Computed values

formula, space group, system, theory, remark, result
(11-20) PtBa2 surface, "R-3m, No. 166", thickness t = 6.8 Å, r2SCAN, -, electronic density of states near the Fermi level (within about 0.2 eV) 0.608 states/eV per atom
(110) NiTa8 surface, "I4/mmm, No. 139", thickness t = 13.5 Å, HSE06, -, electronic density of states near the Fermi level (within about 0.2 eV) 0.853 states/eV per atom
BaInTeO6, P312, "(11-20) surface, 5.5 Å film", HISS, -, electronic density of states near the Fermi level (within about 0.2 eV) 0.596 states/eV per atom
SnIn2Au3, -, "(010) slab, with a thickness of about 8 Å, orientation given in the ordered crystal's own axes", r2SCAN, doubtful, electronic density of states near the Fermi level (within about 0.2 eV) 0.434 states/eV per atom
InCuAu, "I4/mmm, No. 139", -, vdW-DF-cx, -, electronic density of states near the Fermi level (within about 0.2 eV) 0.330 states/eV per atom
Zr4NiBi2, I4/mcm, "(101) surface, 6.9 Å film", r2SCAN+rVV10, -, electronic density of states near the Fermi level (within about 0.2 eV) 0.987 states/eV per atom
(110) Pd3PtP surface, "C2/m, No. 12", thickness t = 10.6 Å, MVS, -, electronic density of states near the Fermi level (within about 0.2 eV) 0.478 states/eV per atom
(110) PtRh surface, "I41/amd, No. 141", thickness t = 9.5 Å, r2SCAN, -, electronic density of states near the Fermi level (within about 0.2 eV) 1.625 states/eV per atom
CaMgAu2, -, "(10-10) film, about 9 Å thick (on the ordered crystal's own axes), with Pd for the outermost Au", HSE06, doubtful, electronic density of states near the Fermi level (within about 0.2 eV) 0.312 states/eV per atom
SrZn2Sn2, P21/m, "(010) surface, 4.5 Å film", v2-sregTM, doubtful, electronic density of states near the Fermi level (within about 0.2 eV) 0.245 states/eV per atom
Al2La2Se, "R-3m, No. 166", -, N12, -, electronic density of states near the Fermi level (within about 0.2 eV) 0.526 states/eV per atom
(11-20) AuMgBa2 surface, "R3m, No. 160", thickness t = 19.0 Å, vdW-DF-C09, -, electronic density of states near the Fermi level (within about 0.2 eV) 0.734 states/eV per atom
GdB2, -, "(11-20) slab, with a thickness of about 8 Å", r2SCAN, -, electronic density of states near the Fermi level (within about 0.2 eV) 0.401 states/eV per atom; spin polarization P close to the Fermi level -11.57 %; maximum local spin moment 7.172 μB
CuAl3, R-3m, "(11-20) surface, 7.0 Å film", MS-B86bl, -, electronic density of states near the Fermi level (within about 0.2 eV) 0.321 states/eV per atom
(10-10) NbHg2F6 surface, "P-31m, No. 162", thickness t = 17.3 Å, r2SCAN+D3(BJ)-ATM, -, electronic density of states near the Fermi level (within about 0.2 eV) 0.103 states/eV per atom
(100) RhScLaSi2 surface, "I-4m2, No. 119", thickness t = 6.2 Å, r2SCAN+SOC, -, electronic density of states near the Fermi level (within about 0.2 eV) 0.595 states/eV per atom